Compound & Space group & Method & Volume-normalized absorption cross section of a small nanosphere in water (400–700 nm) [μm²/μm³] & Volume-normalized absorption cross section of a small nanosphere in water (700–1350 nm) [μm²/μm³] \\
\hline
orthorhombic CoNi$_2$Cu & Pmmm & DFT (r2SCAN) & 15 & 3.2 \\